According to r2SCAN+D4, HgCl2 (space group Pnma) (remark: doubtful: it includes the strain energy of another functional's geometry) has a formation energy of -0.79 eV per atom. In the lab, it shows a formation enthalpy of -55 kcal/mol (HgCl2 type, 298 K).
According to SevenNet-0 (machine-learned potential), Li2SnGeS4 (space group Cm) (remark: doubtful: it relaxed to a cell whose proportions differ from the given one's by over 8%) has a formation energy of -0.78 eV per atom.
At the DFT (r2SCAN) level, Fe3Si (space group Fm-3m) shows a formation energy of -0.20 eV per atom. Experiment gives Fe3Si (Fm-3m) a formation enthalpy of -93.8 kJ/mol (298 K).
According to BLYP, BaZnGa2In (space group I-4m2) (remark: doubtful: it includes the strain energy of another functional's geometry) has a formation energy of -0.37 eV per atom.
According to PET-OMat-S (machine-learned potential), CrSn3 (space group I4/mmm) has a formation energy of 0.28 eV per atom.
At the DFT-PBEsol level, La3LuBiSb3 (space group Amm2) shows a formation energy of -1.12 eV per atom.
According to MACE-MPA-0 (machine-learned potential), HfZrZn12In2 (space group I4/mmm) has a formation energy of -0.06 eV per atom.
According to DFT (r2SCAN), V4CrS4 (space group I4/m) has a formation energy of -0.92 eV per atom.
According to MACE-MPA-0 (machine-learned potential), NbHf2SiC4 (space group P3m1) has a formation energy of -0.09 eV per atom.
According to DFT-PBEsol, Au2Ga2S3Te (space group C2) has a formation energy of -0.32 eV per atom.
According to BLYP, La4PdAg3 (space group Pmm2) (remark: doubtful: it includes the strain energy of another functional's geometry) has a formation energy of -0.49 eV per atom.
According to DFT (r2SCAN), Mg2Ge2Sb3P (space group C2) has a formation energy of -0.18 eV per atom.
According to DFT-PBEsol, NaLiZnS2 (space group I-4m2) has a formation energy of -1.03 eV per atom.
According to PET-OMat-S (machine-learned potential), MgSnPBi (space group I212121) has a formation energy of -0.11 eV per atom.
According to DFT (r2SCAN), HfZr3Pb2As2 (space group P-6m2) has a formation energy of -0.76 eV per atom.
According to hybrid DFT (HSE06), Ba2PtNiSb2 (space group P-6m2) has a formation energy of -0.89 eV per atom.
According to TPSS, Rb2ZnPo2 (space group Ibam) (remark: doubtful: it includes the strain energy of another functional's geometry) has a formation energy of -0.72 eV per atom.
According to PET-OMat-S (machine-learned potential), SrMnAgP (space group P4/nmm) has a formation energy of -0.57 eV per atom.
At the DFT (r2SCAN) level, In2Au4SbBi (space group Cccm) (remark: doubtful: it includes the strain energy of another functional's geometry) shows a formation energy of -0.10 eV per atom.
At the PET-OMat-S (machine-learned potential) level, ScTa6Nb2 (space group P-3m1) shows a formation energy of 0.08 eV per atom.
According to r2SCAN+rVV10, CS2 (space group Pbcn) (remark: doubtful: it includes the strain energy of another functional's geometry) has a formation energy of 0.20 eV per atom.
According to DFT (LDA), ZrAgIn (space group P-62m) has a formation energy of -0.25 eV per atom.
According to DFT (r2SCAN), Cs2InCrBr6 (space group Fm-3m) (remark: not the ground state) has a formation energy of -1.56 eV per atom.
According to hybrid DFT (HSE06), CsRbNiH4 (space group I-4m2) has a formation energy of -0.26 eV per atom.